Calculated properties

When the (110) surface of WMo2Cr (F-43m) (8.7 Å film) is calculated with DFT (r2SCAN) (remark: doubtful), the maximum site-projected spin moment is 2.742 μ_B.
When F substituting for O (site 2 of 4) in SiO2 (Pmma) (1 in 24) is calculated with BLYP (remark: doubtful: the cell's symmetry or starting geometry may have kept it from a lower structure), the maximum site-projected spin moment is 0.131 μ_B.
We ran hybrid DFT (HSE06) on a (001) slab of thallium manganese chloride (Pnma) (thickness t = 21.7 Å) and found that its maximum site-projected spin moment is 4.593 μ_B.
We ran DFT (PBEsol) on a (100) slab of Mn-Au-Ag compound MnAu2Ag (I-4m2) (thickness t = 8.0 Å) and found that its maximum site-projected spin moment is 4.238 μ_B.